First-principles data

Crystal & Symmetry & Case & Theory & Atomic volume [Å^3/atom] \\
\hline
cubic CrNi7 & Fm-3m & - & MACE-MPA-0 (machine-learned potential) & 11.1 \\
CrAg3 & Pm-3m & - & DFT (r2SCAN) & 17.2 \\
orthorhombic R-13 & Cmc21 & P = 1.5 GPa & r²SCAN+rVV10 & 13.7 \\
ZrTe2 & Pa-3 & - & r²SCAN+D3(BJ) & 30.1 \\